Q: What does r2SCAN give for rhombohedral KInO2 (R-3m) (carriers: electrons, per-atom: 0.05)?
A: The superconducting temperature with 0.05 electrons per atom in r2SCAN is 0.0 K, the superconducting temperature by anisotropic theory with 0.05 electrons per atom in r2SCAN is 0.0 K, the electron-phonon coupling λ with 0.05 electrons per atom in r2SCAN is 0.22 and the logarithmic mean energy of the phonons that couple with 0.05 electrons per atom in r2SCAN is 39.6 meV.

Task: estimate the r2SCAN result for antifluorite K2O (Fm-3m) (carriers: electrons, per-atom: 0.05).
Answer: superconducting temperature with 0.05 electrons per atom in r2SCAN 0.0 K, superconducting temperature by anisotropic theory with 0.05 electrons per atom in r2SCAN 0.0 K, electron-phonon coupling λ with 0.05 electrons per atom in r2SCAN 0.13 and logarithmic mean energy of the phonons that couple with 0.05 electrons per atom in r2SCAN 20.7 meV